First-principles data

formula, space group, theory, remark, energy of formation [eV per atom]
RbMnS2, I-4m2, GGA-PBEsol, not the ground state, -0.74
In2BiSe, Fd-3m, HSE, doubtful: it includes the strain energy of another functional's geometry, -0.17
TlGeSbBr6, P312, PET-OMAD-S (machine-learned potential), -, -0.76
TiHg, P4/nmm, AM05, doubtful: it includes the strain energy of another functional's geometry, -0.20
Ba2SrSn3O9, P4/mmm, GGA-PBEsol, -, -2.33
HfWB2, Amm2, GGA-PBEsol, -, -0.73
KGa6, Pm-3m, HSE, doubtful: it includes the strain energy of another functional's geometry, 0.04
Pb2FeMoO6, I4/m, mBEEF, doubtful: it includes the strain energy of another functional's geometry, -1.61